DFT (r2SCAN) predicts that an NbOI2-type monolayer of TaOBrI (Br above, I below) (in a form with no polar shift, on the polar form's lattice) (remark: not checked against measurements; it has no polar well) has an energy relative to the polar form of 0.01 meV per 8-atom cell.

optB88-vdW//rev-vdW-DF2 gives the reaction Ti(CH3)(Cp)* → Ti(CH3)* + (Cp)* on Si/Ti-terminated C54-TiSi2(131) (axes a < b < c) (remark: the same calculation in rev-vdW-DF2 missed its lab check; the saddle has no imaginary mode on a rigid slab; the surface itself rearranges; the barrier may be too low, as DFT didn't follow the whole path; a much lower path may exist; DFT didn't follow the whole path) an activation barrier from the adsorbed reactant of 1.74 eV.